Computed values

a-In–Ga–Zn–O with cation ratio In:Ga:Zn = 2:1:3, O atom (neighbours Zn at 1.92 Å (which has 4 O), Zn at 1.95 Å (4 O), In at 2.23 Å (6 O), Zn at 2.37 Å (5 O)), quenched sample no. 7, free of defects, convolved with a 1 eV broadening function, energies calibrated on the observed peak of ZnO / LAK with a full core hole on r2SCAN geometries (remark: not checked against measurements; a learned potential made the glass) / peak cross-section of the O K-edge absorption (1st of 2 peaks): 1.11 Mb / peak cross-section of the O K-edge absorption (2nd of 2 peaks): 0.67 Mb
rearranged form of amorphous Al2O3 with F, then modified (O replaced by 2 F: 0.9 per nm²), recoil ejection of AlF from the surface, kick along the outward surface normal applied to AlF as a unit, bridging ligands included, 3 Al-O, 1 Al-F and 1 F-Al surface bonds, Al 3.95 Å beneath the topmost atom, 1.11 nm² supercell, T = 0 K / PBEsol on r2SCAN geometries (remark: not checked against measurements; a learned potential made the glass) / frozen-atom removal energy (to take neutral AlF far away with every atom frozen): 13.44 eV
GaN, Li–In defect pair (Li_Ga–In_Ga), charge -1, spin 1/2, about Cs symmetry, nucleus: N with 2 Ga at 1.88 Å, 1 Li at 1.95 Å and 1 In at 2.08 Å, 3.24 Å from the atom with the most spin / PBEsol on HSE06 geometries / isotropic ¹⁴N hyperfine coupling a: 5.35 MHz / axial ¹⁴N hyperfine coupling b (A∥ = a + 2b): 4.29 MHz / quadrupole coupling eQVzz/h of ¹⁴N: -1.63 MHz / net spin on the atom (in its Voronoi cell): 0.089 electrons
anatase TiO2, Ti-site Mn (Mn_Ti), net magnetization 4 μB (q = -1), 5 μB (q = -2) / HSE06 (remark: such energies were too low in their lab check) / vertical photoionization energy (electron release from charge -2): 1.80 eV
the third transition state in the aqueous cleavage of the Ge-H bond of GeH3-H by OH⁻ with N(CH3)4⁺, 3 further explicit waters, etchant at 1 mol/L, its parts already together, associative path; at this point: H transfer / B3LYP-D4/C-PCM (remark: a structure keeps a stray imaginary mode) / Ge-H distance (bond to the leaving group): 3.385 Å / magnitude of the imaginary frequency: 1255 cm-1
clean Si(111)-(2×2) adatom surface, band of the symmetric C-H stretch of CH3 bonded to Si (one mode per cell) at the reacting site after the step SiH3CH3(g) → SiH2CH3* + H* (at an adatom and the nearest rest atom (bare Si and bare Si)), supercell cross-section 1.5 nm² / r2SCAN+rVV10 (remark: not checked against measurements; the product may have lower forms) / infrared intensity (per cell, field normal to the surface): 1.3 km/mol
polar orthorhombic (Pca21) HfO2 with Sr on 6.25% of the cation sites and Nb on 12.5% of the cation sites, stress-free, one quasi-random Hf26Nb4Sr2O64 cell, uniform polarization reversal with oxygen crossing the cation planes, through Pbcm / r2SCAN+rVV10 / volume per cation site (at the transition state): 32.86 Å³ / theoretical band gap (at the transition state): 3.09 eV
CaTiO3 perovskite with 1 Zn on Ti sites and 1 oxygen vacancy per 8 f.u., most stable configuration found, fully relaxed cell, P1 symmetry / HSE06 on r2SCAN+rVV10 geometries (remark: not checked against measurements) / theoretical band gap: 3.24 eV
a-In–Ga–Zn–O with cation ratio In:Ga:Zn = 3:1:1, O atom (bonded to 4 In; 3.25 Å from the defect) at an O vacancy with one H 2.2 Å away (charge -1; as H on metal; the missing O was bonded to 2 In and 1 Zn; the metals nearest to the vacant site are In at 1.6 Å, Zn at 1.7 Å, In at 2.4 Å, Ga at 3.3 Å and In at 3.5 Å) / HSE06 on r2SCAN geometries (remark: such values missed their lab check; a learned potential made the glass; it may ionize in a larger cell; metals trap two of the electrons, and in HSE06 such forms are almost never as stable as charge +1) / quadrupole coupling C_Q of ¹⁷O: 2.26 MHz
the reaction Cu(dmap)2* → Cu(CH3N(CH3)CH2CH(CH2)O)(dmap)* + H* on Al-terminated θ-CuAl2(001) precovered with 2.7 C2H5 per nm², 1.83 nm² cell, dmap: 1-dimethylamino-2-propoxide / harmonic transition-state theory on rev-vdW-DF2 (remark: this method missed its lab check on clean surfaces' barriers; the surface itself rearranges; an adsorbed state may be short-lived; may be too fast, as any rise to the separated fragments isn't counted) / log10 of the forward rate constant in s⁻¹ (200 °C): -1.5 / log10 of the forward rate constant in s⁻¹ (300 °C): 1.1 / log10 of the forward rate constant in s⁻¹ (400 °C): 2.9
HfB2 (space group No. 191), B-site Pt (Pt_B) / r²SCAN / Bader charge of Pt: -1.86 e / magnetic moment of Pt: 0 μB / relaxation volume: 18.4 Å³ / shortest Pt-B distance: 2.03 Å / shortest Pt-Hf distance: 2.62 Å
the aqueous cleavage of the Ga-O bond of [Ga(OH)3-OSi(OH)3]⁻ (a cluster model of a silicate of Ga) by F⁻, 3 further explicit waters, etchant at 1 mol/L, a path on which the metal first binds the new group / LC-ωPBE-D3(BJ)/SMD//B3LYP-D4 (remark: this method missed its lab check; continuum solvation is poor at so high a charge; includes the metal's uptake of water; the metal may hold too few waters; forms with a further bridge, which can be much lower, were left out) / Gibbs energy of the product complex relative to the separated reactants (25 °C): 49.8 kJ/mol
initially bare monoclinic HfO2(-111), after adding 10.7 HF per nm², one impact of a neutral 50 eV Ar atom, normal incidence, impact line 1.26 Å from a H atom 0.3 Å below the top and 1.79 Å from a F atom 0.2 Å below the top, slab at 0 K, at peak force on the projectile / r2SCAN molecular dynamics (remark: one trajectory, not a mean) / force on the projectile: 27.9 eV/Å / distance from the projectile to the nearest F atom: 1.55 Å / depth of the projectile (below the host's highest atom, negative above it): 1.20 Å
the reaction CH3OH* → CH2OH* + H* on Mo(321) precovered with 9.0 CO per nm², 1.11 nm² cell / r2SCAN+rVV10//rev-vdW-DF2 (remark: not checked against measurements; the layer rearranges into a higher form than its reference, and a lower one may exist; the layer has a lower arrangement that the search missed; the search may have missed a lower arrangement of the layer) / reaction energy (each species adsorbed separately): 0.17 eV
AlN, O–Hf defect pair (O_N–Hf_Al), net charge 0 e / r²SCAN (remark: such values missed their lab check) / initial-state N 1s binding-energy shift from the perfect crystal (one atom 2.5 Å from the defect's centre): -0.14 eV / initial-state N 1s binding-energy shift from the perfect crystal (mean over 2 atoms 2.9 Å from the defect's centre): 0.28 eV / initial-state N 1s binding-energy shift from the perfect crystal (mean over 2 atoms 3.1 Å from the defect's centre, the lower in value of 2 sorts there): -0.45 eV / initial-state N 1s binding-energy shift from the perfect crystal (mean over 2 atoms 3.1 Å from the defect's centre, the higher in value of 2 sorts there): 0.31 eV / initial-state N 1s binding-energy shift from the perfect crystal (one atom 3.3 Å from the defect's centre): 0.00 eV / initial-state N 1s binding-energy shift from the perfect crystal (mean over 2 atoms 3.5 Å from the defect's centre): 0.13 eV
aqueous [Mo(C6H6O7)(OH)2(H2O)], octahedral, triplet, ligand bound by 1 alcohol OH and 2 carboxyl O, protonated at carboxyl O and coordinated alcohol O; ligand, in any protonation state: citrate / B3LYP-D4/C-PCM with 12 explicit outer waters / mean bond length from Mo to the ligand's carboxyl O: 2.077 Å / mean bond length from Mo to the ligand's alcohol OH: 2.191 Å / mean bond length from Mo to hydroxide: 1.905 Å / mean bond length from Mo to water: 2.132 Å / number of hydrogen bonds donated to the outer waters: 5 / number of hydrogen bonds accepted from the outer waters: 6
6-layer WSe2 film with layer sequence AbA BcB AbA BcB CaC BcB (anion sites in capitals, lettered from the bottom), stacking listed bottom to top, anions in uppercase / optB86b-vdW (remark: not checked against measurements) / lattice constant (fixed at the lone layer's): 3.297 Å / electrostatic potential step (vacuum above minus below): -50.8 mV / out-of-plane 2D polarization (positive upward): -0.450 pC/m
bare MnO(100) surface, reaction Mn* + SiCl4(g) → [1 Si in Mn's place, with 2 Cl adsorbed]* + MnCl2(g) at a top Mn atom (originally bonded to 5 O), 1.35 nm^2 surface supercell / rev-vdW-DF2//r2SCAN+rVV10 (remark: not checked against measurements) / reaction energy of the conversion: -2.06 eV
hydroxylated α-cristobalite SiO2(101) (single silanols, 4.9 OH/nm²), band of the skeletal bend at CH bonded to two C and Hf (mixed with the skeletal bend at C bonded to three C and Hf; Hf-C stretch of CH bonded to two C and Hf; the 3rd highest in wavenumber of 3 such; one mode per cell) at the reacting site after the step O-H* + Hf(MeCp)2Me(OMe) → O-Hf(MeCp)Me(OMe)* + MeCpH, supercell cross-section 1.6 nm² / r2SCAN+rVV10 (remark: such values missed their lab check in r2SCAN+rVV10; the product may have lower forms) / harmonic wavenumber: 357 cm-1 / harmonic wavenumber with D in place of H: 328 cm-1
Al8Mo3 (space group No. 12), vacancy–O defect pair (V_Mo–O_i), Mo vacancy at the 4i site, β = 101° / LAK + defect scattering theory (remark: not checked against measurements; only the initial slope, as a whole at.% may add far less; may not be converged with the cell's size) / residual resistivity in the dilute limit (averaged over directions): 16000 μΩ cm per at.%
HfC (space group No. 225), vacancy-mediated migration of Ag, Hf-substitutional, in a pair with V_Hf, rich limits at Δμ_i = 0 or zero vacancy formation energy, whichever is reached first, without other compounds / r²SCAN (remark: this method missed its lab check; an upper bound; a lower path may be missing; diffusion in real samples may be far faster) / activation energy of diffusion with equilibrium vacancies (Hf-rich): 11.60 eV / activation energy of diffusion with equilibrium vacancies (C-rich): 10.16 eV
solution equilibrium [Au(C2H8N2)(H2O)2]^3+ + C2H8N2 <=> [Au(C2H8N2)2]^3+ + 2 H2O with water as the solvent, ligand, in any protonation state: ethylenediamine / LC-ωPBE-D3(BJ)/SMD//B3LYP-D4 with no outer waters (remark: the same calculation in ωB97M-V/SMD missed its lab check; the method's mean absolute error on like measurements is 10.4 log units) / log10 of the binding constant at 25 °C: 40.4
bare InSb(110) surface, neutral Te atom on Sb's site, periodic surface cell, 1.80 nm² / r2SCAN+rVV10 / Bader charge of the Te atom (in the top atomic layer): -0.64 e / Bader charge of the Te atom (in the second atomic layer): -0.66 e / Bader charge of the Te atom (in the third atomic layer): -0.67 e / Bader charge of the Te atom (in the fourth atomic layer): -0.65 e / Bader charge of the Te atom (in the sixth atomic layer): -0.65 e
reaction Si2H6* → 2 SiH3* on Si-terminated PtSi(011) (axes b < a < c) precovered with 3.8 CH3 per nm², cell cross-section 1.58 nm^2 / r2SCAN+rVV10//rev-vdW-DF2 (remark: not checked against measurements) / reaction energy (each species adsorbed separately): -1.66 eV
clean monoclinic ZrO2(-111) surface, reaction Zr* + 4 CH3COOH(g) → Zr vacancy holding 4 H + Zr(CH3COO)4(g) at a top Zr atom (originally bonded to 6 O), 1.33 nm^2 surface supercell / RPBE//r2SCAN+rVV10 (remark: r2SCAN+rVV10 missed its lab check on which materials etch) / overall reaction energy per atom removed: -1.24 eV
ordered PbZr0.5Ti0.5O3 (space group No. 160), Pb-site Ir (Ir_Pb), 3a site, CN = 9 (O), d_avg = 2.77 Å / r²SCAN (remark: a lower state may be missing; the spin is unsure) / local moment on the Ir atom (charge +2, in its PAW sphere): 1.78 μB / local moment on the Ir atom (charge +1, in its PAW sphere): 1.34 μB / local moment on the Ir atom (charge 0, in its PAW sphere): 0.74 μB
Si(SiH3)F2-H + H2SO5 reaction (aqueous Si-H oxidation, cluster model of Si), +3 explicit H2O, [preassociated etchant] = 1 M, stepwise oxidation / r2SCAN-D4/SMD//B3LYP-D4 (remark: this method missed its lab check) / Gibbs energy of the reactant complex relative to the separated reactants (25 °C): 23.3 kJ/mol / Gibbs energy of the intermediate relative to the separated reactants (adduct, 25 °C): 49.3 kJ/mol / Gibbs energy of the second transition state relative to the separated reactants (H-O forms, Si-H breaks, O-O breaks and H transfer, 25 °C): 53.8 kJ/mol / Gibbs energy of the product complex relative to the separated reactants (25 °C): -437.2 kJ/mol
amorphous Ga2O3, O atom (neighbours Ga at 1.82 Å (which has 4 O), Ga at 1.84 Å (5 O), Ga at 2.34 Å (4 O); 2.8 Å from the defect) at an O vacancy (charge 0; the missing O was bonded to 3 Ga; nearest metals Ga at 1.7 Å, Ga at 1.7 Å, Ga at 2.1 Å, Ga at 3.1 Å and Ga at 3.2 Å) / HSE06 on r2SCAN geometries (remark: such values missed their lab check; a learned potential made the glass; the sign means little, as η is near 1) / quadrupole coupling C_Q of ¹⁷O: 4.75 MHz / field-gradient asymmetry η: 0.89
amorphous oxide of Ga and Zn in the atomic ratio 1:1, O atom (neighbours Ga at 1.83 Å (which has 4 O), Ga at 1.92 Å (5 O), Zn at 1.93 Å (5 O)), quenched sample no. 1, free of defects, convolved with a 1 eV broadening function, energies calibrated on the observed peak of ZnO / r2SCAN with a full core hole (remark: such values missed their lab check; a learned potential made the glass) / onset of the O K-edge absorption (where the cross-section reaches 0.25 Mb): 532.42 eV / centroid of the O K-edge absorption (over 528 to 548 eV): 538.95 eV / peak energy of the O K-edge absorption (1st of 3 peaks): 534.7 eV / peak energy of the O K-edge absorption (2nd of 3 peaks): 539.6 eV / peak energy of the O K-edge absorption (3rd of 3 peaks): 544.2 eV
Si vacancy near the SiO2/relaxed Si0.5Ge0.5(001) interface, 4.9 Å from interface 2 toward the Si0.5Ge0.5 interior, site neighbours 2 Ge + 2 Si, Fermi level at the valence-band edge of Si0.5Ge0.5, relative to elemental Si / r²SCAN (remark: one site in one model; not converged with the cell's size; not checked against measurements) / formation energy (charge +1): 3.04 eV
ZnSe, Li–In defect pair (Li_Zn–In_Zn), Cs-symmetric defect, net charge 0 / PBEsol at r2SCAN's lattice / mean distance from Li to 4 Se neighbours (for the defect's Li, 64-site cell, one k-point): 2.465 Å
bare NiO(100) surface, reaction Ni* + 2 HCl(g) + 2 NH3(g) → Ni vacancy holding 2 H + NiCl2(NH3)2(g) at a top Ni atom (originally bonded to 5 O), 1.38 nm^2 surface supercell / HSE06-D3(BJ)//r2SCAN+rVV10 (remark: not checked against measurements; another spin state is close in energy) / overall reaction energy per atom removed: -1.53 eV